{"compound": "AlGaIn2Sb3As", "space_group": "P1", "method": "DFT-LDA", "remark": "doubtful: the result may owe much to the strain of another method's geometry", "theoretical Eg [eV]": 0.0}
{"compound": "Heusler Ru2MnSb", "method": "TM", "formation enthalpy [eV atom⁻¹]": -0.3}
{"compound": "Ba2TiPbO6", "space_group": "Fm-3m", "method": "mBEEF", "average volume per atom [Å^3/atom]": 14}
{"compound": "Cd2PtO4", "space_group": "Pbam", "system": "on the lattice of Ca2PtO4", "method": "HSE06 hybrid DFT", "remark": "without LO-TO splitting", "highest phonon wavenumber at q = 0 (without LO–TO splitting) [cm⁻¹]": 618}
{"compound": "GaZr4Hf", "space_group": "P4/mmm", "method": "r2SCAN meta-GGA", "density of states N(E) averaged over approximately EF ± 0.2 eV [states/eV per atom]": 1.096, "intraband plasma frequency ωp (isotropic average) [eV]": 4.123, "in-plane Drude plasma frequency [eV]": 4.630, "direction-averaged resistivity scaling figure of merit (ρ0λ) [10⁻¹⁶ Ω m²]": 11.77, "basal-plane ρλ [10⁻¹⁶ Ω m²]": 9.113, "ρλ product along [001] [10⁻¹⁶ Ω m²]": 28.17}
{"compound": "Al9Mo2Nb", "space_group": "Fmmm", "method": "r2SCAN meta-GGA", "density of states N(E) averaged over approximately EF ± 0.4 eV [states/eV per atom]": 0.388, "highest Gamma-point phonon wavenumber of the calculated cell [cm⁻¹]": 408.3}
{"compound": "K2HOCl", "space_group": "P2_1/m", "method": "MACE-MPA-0 (machine-learned potential)", "lowest ω_opt(Γ) (< 0 if imaginary) [cm⁻¹]": 54.40}
{"compound": "PdYLiSi", "space_group": "F-43m", "method": "DFT-LDA", "lowest ω_opt(Γ) (< 0 if imaginary) [cm⁻¹]": 165.4}